We ran transition-state theory on HSE06-D3(BJ)//r²SCAN+rVV10 on MoCl5 adsorbed on a full inhibitor layer of butyltrihydroxysilane (bound by Si(nBu)(OH)3 + H* → SiC4H11O2* + H2O; 2.8 per nm²) on amorphous SiO2 with 4.1 OH per nm² (1.45 nm² cell, gas at 10 Pa) (remark: not checked against measurements; one patch of a glass that a learned potential made; the slab has a lower form; with estimated vibrations) and found that its lg θeq for molecular adsorption at 400 °C, with no reactions considered is -4.9. We ran r²SCAN on the P_Si substitutional defect at the (103) symmetric [010]-tilt grain boundary in C11b WSi₂ (one solute per 1.00 nm² of boundary area) (remark: not checked against measurements) and found that its solute segregation energy to the energetically preferred site from a substitutional site in bulk WSi₂ (negative if bound) is -0.18 eV. When a Zn atom (bonded to 4 O; 3.82 Å from the defect) at an O vacancy holding one H (charge +1; as H on metal; the missing O was bonded to 2 In and 2 Zn; nearest metals Zn at 1.8 Å, In at 2.1 Å, In at 2.5 Å, Zn at 2.6 Å and In at 3.1 Å) in non-crystalline In–Ga–Zn oxide with [In]:[Ga]:[Zn] = 3:1:2 is calculated with r²SCAN (remark: not checked against measurements; a learned potential made the glass; without the cell's charged background, about 0.2 eV higher per unit of positive charge; with the core hole its sign may differ), the initial-state zinc 1s core-electron binding energy minus its mean value in the film without defects is 0.14 eV and the initial-state contribution to the Zn 1s binding energy shift, referenced to the same atom with no defect present is -0.06 eV. We ran HSE on an interstitial S atom located within the sheet of suspended single-layer Janus 2H-MoSSe and found that its stable charge state at midgap Fermi level is 0.00 e, its maximum stable charge state is 1 e and its lower end of the range of stable charges is 0.00 e. We ran r²SCAN + dilute-defect thermodynamics on a native Al interstitial in AuAl intermetallic [#11] (cell_angle_beta 92) (remark: not checked against measurements) and found that its effective defect formation energy in the stoichiometric compound at low temperature is 2.00 eV. We ran optB86b-vdW on r²SCAN geometries on vacancy-mediated Al self-diffusion in titanium aluminum carbide Ti₂AlC [#194] (diffusion of a constituent element) (remark: not checked against measurements; activation energies built on it missed their lab check) and found that its migration energy in the (001) plane is 0.80 eV. We ran PBE0-D3(BJ)//ωB97X-D3(BJ) on electron-impact production of I⁺ from gaseous TeI with neutral Te and 2 free electrons in the final state (remark: not checked against measurements) and found that its thermodynamic threshold (T = 0 K) is 12.29 eV. We ran r²SCAN on a surface Si vacancy on Si/Ti-terminated TiSi(001) (FeB structure) (bulk-truncated surface, most stable termination) (remark: not checked against measurements; may include the magnetism of the slab's underside; uses lower magnetic states in which it wasn't relaxed; this ideal face wouldn't be stable in equilibrium) and found that its effective formation energy (stoichiometric bulk reference, 300 °C) is 1.48 eV. When Ru randomly substituted for Al in RuAl intermetallic [#221] (6% of Al sites, equivalent to 2.8 per 100 total lattice sites, no thermal vibrations, isotropic average) is calculated with r²SCAN + Kubo-Greenwood on PBEsol geometries (remark: not checked against measurements; run without spin, though such a defect may be magnetic), the electrical resistivity in the T → 0 limit is 24.8 uOhm cm and the residual electrical resistivity normalized by defect concentration is 8.8 μΩ cm per % of sites. When the reaction WCl5 → WCl3* + Cl* + Cl* (in which further bonds part too) on bare Ru(0001) surface (supercell area 1.01 nm², p_gas = 10 Pa) is calculated with transition-state theory on rev-vdW-DF2//r²SCAN+rVV10 (remark: this method missed its lab check on sticking probabilities; other bonds change too), the lg(r_net / s⁻¹) per site, competing pathways excluded, T = 150 °C is 4.1, the lg(r_net / s⁻¹) per site, competing pathways excluded, T = 250 °C is 4.1, the lg(r_net / s⁻¹) per site, competing pathways excluded, T = 350 °C is 4.0 and the lg(r_net / s⁻¹) per site, competing pathways excluded, T = 450 °C is 4.0. We ran DD-RSH-CAM on Ga at the Y position in cubic O₃Y₂ (at the 8a Wyckoff position with 6 O nearest neighbours, average distance 2.28 Å) (remark: the host's gap may be too wide) and found that its transition level (4+/3+) above Ev is 0.94 eV, its transition level (4+/3+) below Ec is 6.14 eV, its transition level (0/2−) above Ev is 5.75 eV and its transition level (0/2−) below Ec is 1.34 eV. When the gas-phase dissociation CH2OMe → CH3OCH + H (parent molecule: methoxymethyl radical) is calculated with ωB97M-V//ωB97X-D3(BJ) (remark: not checked against measurements), the bond dissociation energy at 0 K is 3.38 eV.